Simulation summary

At the r²SCAN ΔSCF level, a Ga atom (neighbours O at 1.89, 1.91, 1.97 and 2.07 Å; H at 1.60 Å; nearest metal Ga at 2.93 Å; 1.6 Å from the defect) at an O vacancy holding two H (charge 0; as two H on metals; the missing O was bonded to 3 Ga; nearest metals Ga at 1.7 Å, Ga at 1.9 Å, Ga at 2.1 Å, Ga at 2.9 Å and Ga at 3.2 Å) in Ga2O3 with an amorphous structure (remark: not checked against measurements; a learned potential made the glass) shows a gallium 2p core-level binding energy minus its mean value in the film without defects of 0.16 eV.

At the r²SCAN ΔSCF level, a Ga atom (with a share of the trapped electrons; neighbours O at 1.89, 1.89 and 2.02 Å; nearest metal Zn at 2.38 Å; 1.96 Å from the defect) at an O vacancy (charge 0; the missing O was bonded to 1 In, 1 Ga and 2 Zn; nearest metals Zn at 1.5 Å, Ga at 2.0 Å, Zn at 2.3 Å, In at 2.9 Å and Ga at 3.3 Å) in InGaZnO4 with an amorphous structure (remark: not checked against measurements; a learned potential made the glass) shows a gallium 2p core-level binding energy minus its mean value in the film without defects of -0.62 eV.

At the LAK ΔSCF on r²SCAN geometries level, a Ga atom (with a share of the trapped electrons; neighbours O at 1.90, 1.90 and 1.96 Å; H at 1.86 Å; nearest metal Ga at 2.43 Å; 1.58 Å from the defect) at an O vacancy holding one H (charge -1; as H on metal; the missing O was bonded to 3 Ga; nearest metals Ga at 1.6 Å, Ga at 1.8 Å, Ga at 2.1 Å, Ga at 3.4 Å and Ga at 3.4 Å) in amorphous Ga-Zn oxide (Ga:Zn = 5:1) (remark: not checked against measurements; a learned potential made the glass; metals trap two of the electrons, and in HSE06 such forms are almost never as stable as charge +1; without the cell's charged background, about 0.2 eV higher per unit of positive charge) shows a gallium 2p core-level binding energy minus its mean value in the film without defects of -0.34 eV.

At the PBEsol ΔSCF on HSE06 geometries level, a Ga atom (bonded to 3 O at 1.86 to 1.90 Å and 1 N at 1.96 Å; bonded to the added N; 0.3 Å into the amorphous InGaZn4O7 from the interface) at an O vacancy with added NH (charge +4; 0.4 Å into the amorphous InGaZn4O7 from the interface) in a stack of amorphous HfO2 on amorphous InGaZn4O7 (remark: atoms' shifts narrowly missed their lab check; one small model of the interface; includes a wider rearrangement of the stack; atoms move off their sites; the passivant doesn't stay bonded at the defect) shows a ΔE_B(Ga 2p) referenced to the average line position inside the a-InGaZn4O7 layer without the defect of 0.33 eV, an initial-state Ga 2p CLS vs. the mean line of the defect-free a-InGaZn4O7 interior of 0.56 eV and a total minus initial-state Ga 2p BE shift, both measured from the mean line inside the amorphous InGaZn4O7 with the defect absent of -0.23 eV.

At the HSE06 ΔSCF on r²SCAN geometries level, a P_{N} center in alpha-gallium mononitride (charge 0, atom: Ga with 3 N at 1.94 Å and 1 P at 2.20 Å, 2.2 Å from the defect) (remark: such values missed their lab check, which had only other elements) shows a Ga 2p core-level binding energy shift from the defect-free crystal of -0.14 eV.

At the HSE06 ΔSCF level, a Ga atom (bonded to 3 N at 1.88 Å; 2.0 Å from the defect's centre; 3.5 Å into the GaN from the interface at the N face (000-1) of GaN) at interstitial H (charge +1; 5.4 Å into the GaN from the interface at the N face (000-1) of GaN) in a stack of epitaxial Al0.25Ga0.75N on GaN(0001) with no misfit strain relaxation (remark: atoms' shifts narrowly missed their lab check; one small model of the interface; the alloy is an ordered stand-in) shows a Ga 2p chemical shift relative to the same atom in the absence of the defect of 1.15 eV.